DFT results

| crystal | system | theory | remark | result |
|---|---|---|---|---|
| interstitial Rh in a-SiCN:H with 39 at.% H | in charge state +1, mean value across supercells | DFT-r2SCAN | the glass is a bond-switching model | QTAIM charge of Rh at the transition state of migration 0.04 e; total magnetization at the diffusion saddle point 0 μB; d_min(Rh–X), X = any atom, migration saddle point 1.62 angstrom; strain energy of the amorphous host at the migration saddle point 4.29 eV |
| Cl in place of one Al atom in the top plane of the Al-terminated Al3Ta(110) surface | Cl relaxes off the site | rev-vdW-DF2 | - | vertical offset of Cl above the highest atoms of the clean substrate 1.18 angstrom; Cl displacement from the ideal lattice site 1.93 angstrom; distance from the chlorine atom to its nearest aluminum neighbor 2.22 angstrom; QTAIM charge of Cl -0.80 e; maximal displacement magnitude among host atoms 0.23 angstrom |
| surface reaction cyclo[CH(CH2CH3)CH2CH2CH2CH2](ads) → cyclo[C(CH2CH3)CH2CH2CH2CH2](ads) + H(ads) on IrSi(011) (Si termination, b < a < c setting) | - | RPBE//rev-vdW-DF2 | - | transition-state level on the energy profile, with the gas-phase reactant as zero 1.93 eV |
| elementary step cyclo[CCHCHCHCHCH]* + O* -> cyclo[CCCHCHCHCH]* + OH* on the Mo(321) surface | - | harmonic transition-state theory on rev-vdW-DF2 | this method missed its lab check on barriers | log10(k_f/s⁻¹) at 200 °C, per site at unit coverages 2.0; log10(k_f/s⁻¹) at 300 °C, per site at unit coverages 4.0; log10(k_f/s⁻¹) at 400 °C, per site at unit coverages 5.4; log10 of the backward rate constant in site⁻¹ s⁻¹ at 300 °C and unit coverages 5.0 |